Calculated properties

Formula & Case & Method & Remark & Average Zn 2p chemical shift at 7 zinc sites from the mean zinc binding energy in the defect-free film [eV] & min. ΔBE(Zn 2p) (7 Zn sites, vs. mean Zn BE of the defect-free film) [eV] & Shift in Zn 2p core-electron binding energy (ΔCEBE) from the Zn average of the film without defects, maximum of 7 zinc sites [eV] \\
\hline
amorphous InGaZnO4 of low density (4.75 g/cm³) & metal with a share of the trapped electrons at interstitial H (charge -1; with two electrons trapped on metals) & r2SCAN ΔSCF & not checked against measurements; a learned potential made the glass; without the cell's charged background, about 0.2 eV higher per unit of positive charge; most sites may ionize in a larger cell; some sites include a lasting rearrangement of the glass; most sites are probably less stable than at charge +1 & -0.17 & -0.43 & 0.23 \\